Task: estimate the r²SCAN+rVV10 result for H2S/Rh(111), clean surface (molecularly adsorbed at 1.01 per nm²) (remark: at best metastable, as a reacted form is lower in r2SCAN+rVV10).
Answer: shortest adsorbate–surface S–Rh distance 2.25 angstrom and largest S-H bond length change upon adsorption 0.020 angstrom